DFT results

Formula & Case & Theory & Remark & Result \\
\hline
reaction AlH3(N(CH3)3)* → AlH3* + N(CH3)3* on Al-terminated θ-CuAl2(001) precovered with 2.2 acac per nm² & 1.83 nm² cell, acac: acetylacetonate & rev-vdW-DF2 & this method missed its lab check on clean surfaces' barriers; the layer has a lower arrangement that the search missed; the surface itself rearranges; the layer rearranges into a higher form than its reference, and a lower one may exist; only an estimate, as no saddle converged & energy of the transition state relative to the gas-phase reactant -0.35 eV \\
reaction Al(CH3CH(CH2)CH3)2(CH2CHCH2)* → Al(CH3CH(CH2)CH3)(CH2CHCH2)* + CH3CH(CH2)CH3* on Al/Ni-terminated NiAl(110) & - & RPBE//rev-vdW-DF2 & the barrier may be far too high, as the path may not begin at the reactant's lowest pose & energy of the transition state relative to the gas-phase reactant 0.77 eV \\
reaction N2H4* → 2 NH2* on Ir(111) precovered with 1.9 (MeCp) per nm² & supercell area of 1.61 nm² & optB88-vdW//rev-vdW-DF2 & the same calculation in rev-vdW-DF2 missed its lab check on clean surfaces' barriers; any barrier to entering the layer is left out & energy of the transition state relative to the gas-phase reactant -0.94 eV \\
reaction SiH2Cl2* → SiH2Cl* + Cl* on Si-terminated CoSi2(111) precovered with 6.3 CH2CHCH2 per nm² & supercell area of 1.12 nm² & r²SCAN+rVV10//rev-vdW-DF2 & the same calculation in rev-vdW-DF2 missed its lab check on clean surfaces' barriers; the layer rearranges into a higher form than its reference, and a lower one may exist; the search may have missed a lower arrangement of the layer; only an estimate, as no saddle converged & energy of the transition state relative to the gas-phase reactant 7.01 eV \\
NH$_3$(ad) → NH$_2$(ad) + H(ad) on EtCp/Ru(0001) (EtCp precoverage 1.3 × 10¹⁴ cm⁻²) & supercell area of 1.59 nm² & RPBE//rev-vdW-DF2 & any barrier to entering the layer is left out & energy of the transition state relative to the gas-phase reactant 0.99 eV \\
splitting of chemisorbed Si$_2$Cl$_6$ into adsorbed SiCl$_2$SiCl$_3$ and a chlorine adatom on Si-terminated C54-type TiSi$_2$(111) & - & RPBE//rev-vdW-DF2 & - & energy of the transition state relative to the gas-phase reactant 1.27 eV \\
SiH$_3$ transfer from adsorbed cyclo[CH(SiH$_3$)CHCHCHCH] to the Si-terminated (011) surface of MnP-type RhSi (indexed with b < a < c) to leave adsorbed Cp & - & optB88-vdW//rev-vdW-DF2 & the same calculation in rev-vdW-DF2 missed its lab check; it probably has a faster way to split; only an estimate, as no saddle converged & energy of the transition state relative to the gas-phase reactant -1.28 eV \\
N$_2$H$_4$* → 2 NH$_2$* on CH$_2$CHCH$_2$-precovered Rh(111) (3.0 CH$_2$CHCH$_2$/nm²) & supercell area of 1.01 nm² & rev-vdW-DF2 & this method missed its lab check on clean surfaces' barriers; any barrier to entering the layer is left out & energy of the transition state relative to the gas-phase reactant -0.69 eV \\
MoO$_2$Cl$_2$(a) → MoOCl$_2$(a) + O(a) on the Mo(110) surface with a preadsorbed oxygen density of 10.7 atoms/nm² & supercell area of 1.12 nm² & optB88-vdW//rev-vdW-DF2 & the same calculation in rev-vdW-DF2 missed its lab check on clean surfaces' barriers; the layer has a lower arrangement that the search missed; the barrier may be far too high, as the path may not begin at the reactant's lowest pose; the layer rearranges into a higher form than its reference, and a lower one may exist & energy of the transition state relative to the gas-phase reactant -2.12 eV; energy of the transition state less that on the clean surface, both relative to the gas 2.60 eV \\
H-transfer step from adsorbed CH$_3$CH$_2$OH to the Cu(111) surface, CH$_3$CH$_2$OH* → CH$_2$CH$_2$OH* + H* & - & RPBE//rev-vdW-DF2 & - & energy of the transition state relative to the gas-phase reactant 1.92 eV \\
the reaction SiBrCl3* → SiBrCl2* + Cl* on Si-terminated TiSi(210) (axes b < c < a) & - & RPBE//rev-vdW-DF2 & - & energy of the transition state relative to the gas-phase reactant 0.73 eV \\
splitting of SiH$_3$CH$_3$* into CH$_3$* and SiH$_3$* on the silicon-terminated (021) face of ZrSi$_2$ (c the shortest axis, b the longest) & - & RPBE//rev-vdW-DF2 & - & energy of the transition state relative to the gas-phase reactant 1.22 eV \\